Computed values

Compound & System & Method & Remark & Result \\
\hline
the reaction Cu(Me-amd)* → Cu(CH3NC(CH2)NCH3)* + H* on Al/Cu-terminated θ-CuAl2(101) & Me-amd: N,N'-dimethylacetamidinate & optB88-vdW//rev-vdW-DF2 & this method puts whole depositions too far uphill & reaction energy with each species adsorbed separately 0.63 eV \\
breakdown of CHCHO already adsorbed on iridium (100) into HCO* and CH* & - & r²SCAN+rVV10//rev-vdW-DF2 & not checked against measurements & reaction energy with each species adsorbed separately -0.67 eV \\
hydroxyl-terminated hexagonal La2O3(0001) with a surface OH density of 10.0 nm⁻² & reaction O-H* + O-La(C5H5)2* → (O)2La(C5H5)* + CpH (later ligand exchange; following O-H* + LaCp3 → O-La(C5H5)2* + CpH; the grafted La is bonded to one O and two OH of the surface), slab model with a 1.20 nm² lateral cell & HSE06-D3(BJ)//r²SCAN+rVV10 & not checked against measurements & net reaction energy to the desorbed, separated products 1.89 eV; reaction energy to separated products at the most favourable site found 1.74 eV; energy of reaction to the adsorbed products (desorption not included) 1.08 eV; ΔE_des of the gaseous product 0.81 eV \\
dissociation of adsorbed Ni(CH2CHCH2)2 into adsorbed Ni(CH2CHCH2) and CH2CHCH2 on the Al-terminated NiAl(100) surface & - & rev-vdW-DF2 & this method puts whole depositions too far uphill & reaction energy with each species adsorbed separately -1.14 eV \\
GeSe in non-crystalline form & reaction Ge-Se + HF → Ge-F + H-Se of one molecule with one Ge-Se bond, average of 3 typical bonds & r²SCAN on r²SCAN+rVV10 geometries & the same calculation in r2SCAN+rVV10 missed its lab check on reaction energies; a learned potential made the glass; many such bonds gave no path; at some sites the attacked bond doesn't fully break & overall reaction energy from the free gas molecule and guest-free glass to the product (negative if downhill) 0.72 eV \\
the reaction H2O* → OH* + H* on Rh(111) precovered with 1.9 (MeCp) per nm² & 1.57 nm² cell & r²SCAN+rVV10//rev-vdW-DF2 & not checked against measurements; the slab's lower magnetic state isn't used & reaction energy with each species adsorbed separately -0.27 eV \\
hydroxyl-covered α-Al2O3(0001) surface bearing 15.3 bridging OH groups nm⁻² & reaction O-H* + O-Si(SiCl3)Cl2* → (O)2Si(SiCl3)Cl* + HCl (later ligand exchange; following O-H* + Si2Cl6 → O-Si(SiCl3)Cl2* + HCl; the grafted Si is bonded to one O and two OH of the surface; SiCl3 = trichlorosilyl), slab model with a 1.37 nm² lateral cell & rev-vdW-DF2//r²SCAN+rVV10 & not checked against measurements & reaction energy to separated products at the most favourable site found 0.63 eV \\
the reaction CH2OH* → CHOH* + H* on Si/Ti-terminated C54-TiSi2(131) (axes a < b < c) & - & rev-vdW-DF2 & not checked against measurements & reaction energy with each species adsorbed separately 0.26 eV \\